{"compound": "Mg7Li", "space_group": "P-6m2", "method": "SCAN", "mean density of states in a window of roughly ±0.2 eV centred on E_F [states/eV per atom]": 0.354}